ScNb3Ru4 (Pmmm) / DFT (r2SCAN) / shortest Nb–Ru bond length 2.70 Å / shortest Sc–Ru bond length 2.75 Å
Bi6CrO12 (R-3) / DFT (r2SCAN) / shortest Cr–O bond length 1.86 Å / shortest Bi–O bond length 2.17 Å
NaBaPt2Pb4 (Amm2) / DFT (r2SCAN) / shortest Pt–Pb bond length 2.85 Å / shortest Na–Pt bond length 3.22 Å / shortest Ba–Pt bond length 3.25 Å
Sc2CoIr3Si4 (P-4m2) / DFT (r2SCAN) / shortest Co–Si bond length 2.34 Å / shortest Ir–Si bond length 2.34 Å / shortest Sc–Si bond length 2.98 Å
SrCuAuP (P4/nmm) / DFT (r2SCAN) / shortest Cu–P bond length 2.37 Å / nearest-neighbour spacing d(Au–Au) 2.76 Å / shortest Sr–P bond length 3.08 Å
C17H13N3OS (P2_1/m) / r2SCAN+rVV10 / shortest H–N bond length 1.02 Å / shortest C–H bond length 1.08 Å / shortest C–N bond length 1.16 Å / shortest C–O bond length 1.33 Å / nearest-neighbour spacing d(C–C) 1.34 Å / shortest C–S bond length 1.72 Å
Al(TeO3)F (P2_1/c) / DFT (r2SCAN) / shortest Al–F bond length 1.85 Å / shortest Al–O bond length 1.86 Å / shortest Te–O bond length 1.87 Å
Pd15PtCu4 (P4/mmm) / DFT (r2SCAN) / shortest Pd–Cu bond length 2.71 Å / nearest-neighbour spacing d(Pd–Pd) 2.71 Å / shortest Pd–Pt bond length 2.73 Å